Compound  Case  Functional  Remark  Infrared intensity (per cell, field normal to the surface) [km/mol]
hydroxylated α-Al2O3(0001), with 15.3 bridging OH per nm²  band of the O-H stretch of weakly hydrogen-bonded OH bonded to two Al (mixed with the O-H stretch of OH bonded to two Al; one mode per cell) at the reacting site after the step O-H* + SiH2Cl2 → O-SiH2Cl* + HCl, 1.4 nm² cell  rev-vdW-DF2  not checked against measurements; the product may have lower forms  80